First-principles data

Sc2Zr4O8Se2S in P-3m1; r2SCAN+rVV10; signed distance to the hull of all other phases (positive above): 47 meV atom⁻¹